SevenNet-0 (machine-learned potential) predicts that monoclinic Cu₈Sn₃ (#12) has a wavenumber of the lowest-lying optical phonon at the Brillouin zone centre (negative if imaginary) of 41.18 cm^-1. PET-OMAD-S (machine-learned potential) predicts that trigonal NaCu₂LaAs₂ (#164) has a wavenumber of the lowest-lying optical phonon at the Brillouin zone centre (negative if imaginary) of 83.25 cm^-1.